Crystal & Symmetry & System & Theory & Remark & Result \\
\hline
rhombohedral Cl$_{9}$In$_{5}$ & R-3c & at 3 gigapascals & DFT (PBEsol) & - & relative change in volume ΔV/V$_{0}$ -11.58 % \\
hexagonal GaPV & P-62m & - & DFT (PBE) & doubtful: it includes the strain energy of another functional's geometry & formation energy -0.20 eV/atom \\
monoclinic Ge$_{2}$SeSn$_{2}$Te$_{3}$ & Pm & - & r2SCAN meta-GGA & doubtful: it includes the strain energy of another functional's geometry & formation energy -0.16 eV/atom \\
monoclinic ordered Sc$_{0.75}$Al$_{0.25}$N & Pm & +3% [100] uniaxial strain, lateral dimensions fixed & CHGNet 0.3.0 (machine-learned potential) & doubtful & total energy per atom referenced to zero strain 7.781 meV per atom; uniaxial tensile stress (negative in compression) 5.545 GPa \\
monoclinic NiPd$_{2}$PtSi$_{4}$ & Pm & biaxially strained by -0.75% in the (001) plane & SevenNet-l3i5 (machine-learned potential) & - & mean atomic volume 14.4 Å³ per atom \\
tetragonal Cr$_{2}$HfPd$_{9}$ & I4/mmm & - & DFT (PBE) & - & formation energy -0.33 eV/atom \\
trigonal AlAsPTl & P3m1 & - & r2SCAN meta-GGA & without LO-TO splitting & ω$_{max}$(Γ) 371 cm-1 \\
monoclinic CGe$_{2}$Si$_{4}$ & Cm & -3% (010) biaxial strain, out-of-plane dimension fixed & DFT-LDA & - & electronic DOS in a window of about ±0.4 eV centered on the Fermi energy 0.076 states/eV per atom; mean in-plane stress σ$_{∥}$ (positive = tensile) -9.306 GPa \\